Simulation summary

When the Br_{O} defect (2-fold site) in K3NaCr2O8 [P-3m1] (doped with 4.17% bromine) is calculated with PBE, the net spin moment of the cell is 1 μB and the largest spin moment on one atom is 0.830 μB. When the neutral Al_{S} defect in ordered AlSe0.5S0.5 [P-6m2] (32 atoms/cell) is calculated with PBE+D3(BJ) (remark: doubtful: the moment doesn't fit the electron count, so bands are partly filled on this k-mesh), the net spin moment of the cell is 0.812 μB and the largest spin moment on one atom is 0.048 μB. We ran vdW-DF-cx on the Au_{Cu} defect in tolbachite (CuCl2) (doped with 25% gold) (remark: doubtful) and found that its net spin moment of the cell is 0.046 μB. We ran r2SCAN on the neutral V_{Li} defect in LiF [Fm-3m] (32 atoms/cell) and found that its net spin moment of the cell is 1 μB and its largest spin moment on one atom is 0.091 μB.